{"formula": "double perovskite barium manganese tungstate", "case": "neutral Mn monovacancy, in the manganese-rich limit", "xc": "r2SCAN+U", "defect formation enthalpy ΔH_f [eV]": 3.97}